- Al3La9N2 (space group P-3m1): DFT (r2SCAN) average partial charge on lanthanum by Bader partitioning 1.00 e, average partial charge on aluminum by Bader partitioning -1.76 e, average partial charge on nitrogen by Bader partitioning -1.81 e